First-principles data

When Ti substituting for Se (site 1 of 2) in γ-InSe in R3m (1 in 14) is calculated with PBEsol+DMFT, the largest lasting magnetic moment of any d shell in the paramagnetic regime is 0.296 μ_B and the largest instantaneous d-electron local moment is 1.459 μ_B. When a cubic RuMg<sub>2</sub>H<sub>6</sub>(111) slab in Fm-3m (15.2 Å thick film) is calculated with hybrid DFT (HSE06), the surface formation energy is 0.49 J/m^2.